Simulation summary

formula & case & method & remark & ΔBE(As 3d) vs. the interior average of defect-free In$_{0.5}$Ga$_{0.5}$As [eV] \\
\hline
Al2O3 on As-terminated In0.5Ga0.5As(001) & As atom (bonded to 1 Ga at 2.45 Å, 1 Al at 2.66 Å and 1 In at 2.67 Å; 1.6 Å from the defect's centre; 0.7 Å into the In0.5Ga0.5As from the interface) at an As dangling bond (backed by one Al, one Ga and one In) with added F (charge -1; spin moment 1 μB; 0.3 Å into the In0.5Ga0.5As from the interface) in a stack & HSE06 ΔSCF & atoms' shifts narrowly missed their lab check; one small model of the interface; the alloy is an ordered stand-in; the mean of any spin-split line; the passivant doesn't stay bonded at the defect; the defect has rebonded away from its first site & -0.71 \\